Calculations on zinc orthosilicate-II (P = 7.5 GPa) with HSE06 yield a ΔV/V of -4.492 %.